{"formula": "diamond cubic Si", "sg": "Fd-3m", "case": "interstitial Ta, charge 0, spin 1/2, about C3v symmetry, nucleus: Si with 4 Si at 2.32 to 2.40 Å and 1 Ta at 2.52 Å, 2.52 Å from the atom with the most spin", "xc": "DD-PBE0 on HSE06 geometries", "remark": "sensitive to the k-mesh", "local spin population from Voronoi analysis [electrons]": 0.024}
{"formula": "4H-SiC", "case": "Si–vacancy defect pair (Si(C)–V(C)), 4H polytype, charge +1, spin 1/2, on the quasi-cubic site of C and the quasi-cubic site of C, about C1 symmetry, nucleus: Si with 4 Si at 2.16 to 2.21 Å, part of the defect, 3.5 Å from the atom with the most spin", "xc": "PBEsol on HSE06 geometries", "local spin population from Voronoi analysis [electrons]": 0.028}